Simulation summary

Task: estimate the B2GP-PLYP-D3(BJ)//ωB97X-D3(BJ) result for gaseous GeEt⁻ (triplet, anion of: ethylgermanium) (remark: the singlet is spin-contaminated, so the true gap is probably about twice this).
Answer: Eel(S = 0) − Eel(S = 1) 0.22 eV

Q: What does ωB97M-V//ωB97X-D3(BJ) give for gaseous Nb(NtBu)⁺ (triplet, cation of: (tert-butylimido)niobium) (remark: the singlet is spin-contaminated, so the true gap is probably about twice this)?
A: The Eel(S = 0) − Eel(S = 1) is 0.35 eV.

Task: estimate the ωB97M-V//ωB97X-D3(BJ) result for gaseous IrF3(NH2)⁺ (triplet, cation of: amidotrifluoroiridium) (remark: a ground state's spin is unsure; spin-contaminated).
Answer: Eel(S = 0) − Eel(S = 1) 0.08 eV

Q: What does ωB97M-V//ωB97X-D3(BJ) give for gaseous VH4⁺ (triplet, rearranged, cation of: vanadium tetrahydride) (remark: the singlet is spin-contaminated, so the true gap may differ much)?
A: The Eel(S = 0) − Eel(S = 1) is 0.45 eV.

Q: What does PBE0-D3(BJ)//ωB97X-D3(BJ) give for gaseous BiF2⁻ (triplet, anion of: bismuth difluoride) (remark: a ground state's spin is unsure)?
A: The Eel(S = 0) − Eel(S = 1) is 0.07 eV.

Q: What does B2GP-PLYP-D3(BJ)//ωB97X-D3(BJ) give for gaseous In(AsH3)⁻ (triplet, anion of: (arsine)indium) (remark: the singlet is spin-contaminated, so the true gap is probably about twice this)?
A: The Eel(S = 0) − Eel(S = 1) is 0.13 eV.

Q: What does r2SCAN-D4//ωB97X-D3(BJ) give for gaseous TaO⁺ (triplet, cation of: tantalum monoxide) (remark: the singlet is spin-contaminated, so the true gap is probably about twice this)?
A: The Eel(S = 0) − Eel(S = 1) is 0.17 eV.

Q: What does B2GP-PLYP-D3(BJ)//ωB97X-D3(BJ) give for gaseous WCl3(OH) (name: trichloro(hydroxo)tungsten) (remark: the singlet is spin-contaminated, so the true gap is probably about twice this)?
A: The Eel(S = 0) − Eel(S = 1) is 0.32 eV.

Task: estimate the PBE0-D3(BJ)//ωB97X-D3(BJ) result for gaseous CrO2Cl⁻ (triplet, anion of: chlorodioxochromium) (remark: the singlet is spin-contaminated, so the true gap is probably about twice this).
Answer: Eel(S = 0) − Eel(S = 1) 0.35 eV

Q: What does r2SCAN-D4//ωB97X-D3(BJ) give for gaseous MoCpMe(CO) (name: carbonyl(cyclopentadienyl)(methyl)molybdenum) (remark: a ground state's spin is unsure)?
A: The Eel(S = 0) − Eel(S = 1) is 0.21 eV and the Eel(quintet) − Eel(triplet) is 0.34 eV.

Task: estimate the B2GP-PLYP-D3(BJ)//ωB97X-D3(BJ) result for gaseous Zn(NEtMe)⁺ (triplet, cation of: (ethylmethylamido)zinc) (remark: the singlet is spin-contaminated, so the true gap is probably about twice this; the ion is at best metastable).
Answer: Eel(S = 0) − Eel(S = 1) 0.13 eV

Q: What does PBE0-D3(BJ)//ωB97X-D3(BJ) give for gaseous Nb(O)H (name: hydridooxoniobium) (remark: the singlet is spin-contaminated, so the true gap is probably about twice this)?
A: The Eel(S = 0) − Eel(S = 1) is 0.32 eV.

Q: What does ωB97M-V//ωB97X-D3(BJ) give for gaseous BMe(PH3) (name: methyl(phosphine)boron) (remark: a ground state's spin is unsure)?
A: The Eel(S = 0) − Eel(S = 1) is 0.00 eV.

Task: estimate the r2SCAN-D4//ωB97X-D3(BJ) result for gaseous Mo(OH)4 (name: tetrahydroxomolybdenum) (remark: the singlet is spin-contaminated, so the true gap may differ much).
Answer: Eel(S = 0) − Eel(S = 1) 0.34 eV

Q: What does B2GP-PLYP-D3(BJ)//ωB97X-D3(BJ) give for gaseous MoMeF4⁻ (triplet, anion of: tetrafluoro(methyl)molybdenum) (remark: the singlet is spin-contaminated, so the true gap is probably about twice this)?
A: The Eel(S = 0) − Eel(S = 1) is 0.42 eV.

Task: estimate the PBE0-D3(BJ)//ωB97X-D3(BJ) result for gaseous As(NMe2) (name: (dimethylamido)arsenic) (remark: the singlet is spin-contaminated, so the true gap may differ much; a ground state's spin is unsure).
Answer: Eel(S = 0) − Eel(S = 1) 0.05 eV

Task: estimate the PBE0-D3(BJ)//ωB97X-D3(BJ) result for gaseous TaHF⁻ (triplet, anion of: fluorohydridotantalum) (remark: the singlet is spin-contaminated, so the true gap is probably about twice this).
Answer: Eel(S = 0) − Eel(S = 1) 0.24 eV

Q: What does PBE0-D3(BJ)//ωB97X-D3(BJ) give for gaseous TiCl(OEt) (name: chloro(ethoxo)titanium) (remark: the singlet is spin-contaminated, so the true gap is probably about twice this)?
A: The Eel(S = 0) − Eel(S = 1) is 0.42 eV.

Task: estimate the PBE0-D3(BJ)//ωB97X-D3(BJ) result for gaseous TiHF2⁻ (triplet, anion of: difluorohydridotitanium) (remark: the singlet is spin-contaminated, so the true gap may differ much).
Answer: Eel(S = 0) − Eel(S = 1) 0.20 eV

Task: estimate the B2GP-PLYP-D3(BJ)//ωB97X-D3(BJ) result for gaseous IrCp (name: (cyclopentadienyl)iridium) (remark: the singlet is spin-contaminated, so the true gap is probably about twice this).
Answer: Eel(S = 0) − Eel(S = 1) 0.31 eV

Task: estimate the B2GP-PLYP-D3(BJ)//ωB97X-D3(BJ) result for gaseous Pt(OH)⁺ (triplet, cation of: hydroxoplatinum) (remark: the singlet is spin-contaminated, so the true gap is probably about twice this).
Answer: Eel(S = 0) − Eel(S = 1) 0.20 eV

Task: estimate the B2GP-PLYP-D3(BJ)//ωB97X-D3(BJ) result for gaseous TaCl2⁺ (triplet, cation of: tantalum dichloride) (remark: the singlet is spin-contaminated, so the true gap is probably about twice this).
Answer: Eel(S = 0) − Eel(S = 1) 0.18 eV

Q: What does r2SCAN-D4//ωB97X-D3(BJ) give for gaseous RuO3F⁻ (triplet, anion of: fluorotrioxoruthenium) (remark: the singlet is spin-contaminated, so the true gap is probably about twice this)?
A: The Eel(S = 0) − Eel(S = 1) is 0.26 eV.

Task: estimate the r2SCAN-D4//ωB97X-D3(BJ) result for gaseous CuF(NH2)⁺ (triplet, cation of: amidofluorocopper) (remark: the singlet is spin-contaminated, so the true gap is probably about twice this; a ground state's spin is unsure).
Answer: Eel(S = 0) − Eel(S = 1) 0.03 eV

Task: estimate the PBE0-D3(BJ)//ωB97X-D3(BJ) result for gaseous V(O)Me (name: methyloxovanadium) (remark: the singlet is spin-contaminated, so the true gap is probably about twice this).
Answer: Eel(S = 0) − Eel(S = 1) 0.36 eV

Task: estimate the B2GP-PLYP-D3(BJ)//ωB97X-D3(BJ) result for gaseous Zr(NMe2)⁺ (triplet, rearranged, cation of: (dimethylamido)zirconium) (remark: the singlet is spin-contaminated, so the true gap is probably about twice this).
Answer: Eel(S = 0) − Eel(S = 1) 0.21 eV

Q: What does ωB97M-V//ωB97X-D3(BJ) give for gaseous OsH3⁺ (triplet, cation of: osmium trihydride) (remark: the singlet is spin-contaminated, so the true gap is probably about twice this)?
A: The Eel(S = 0) − Eel(S = 1) is 0.32 eV.

Task: estimate the ωB97M-V//ωB97X-D3(BJ) result for gaseous WClBr3 (name: tribromochlorotungsten) (remark: the singlet is spin-contaminated, so the true gap is probably about twice this).
Answer: Eel(S = 0) − Eel(S = 1) 0.31 eV

Task: estimate the B2GP-PLYP-D3(BJ)//ωB97X-D3(BJ) result for gaseous ZrCl2 (name: zirconium dichloride) (remark: the singlet is spin-contaminated, so the true gap is probably about twice this).
Answer: Eel(S = 0) − Eel(S = 1) 0.15 eV

Task: estimate the PBE0-D3(BJ)//ωB97X-D3(BJ) result for gaseous IrClBr2 (name: dibromochloroiridium).
Answer: Eel(S = 0) − Eel(S = 1) 0.28 eV and Eel(quintet) − Eel(triplet) 0.34 eV

Task: estimate the PBE0-D3(BJ)//ωB97X-D3(BJ) result for gaseous Ni(dmap)⁺ (triplet, cation of: (1-dimethylamino-2-propoxo)nickel) (remark: the singlet is spin-contaminated, so the true gap may differ much).
Answer: Eel(S = 0) − Eel(S = 1) 0.30 eV

Task: estimate the ωB97M-V//ωB97X-D3(BJ) result for gaseous CF2=CH⁺ (triplet, cation of: 2,2-difluorovinyl radical) (remark: a ground state's spin is unsure).
Answer: Eel(S = 0) − Eel(S = 1) 0.14 eV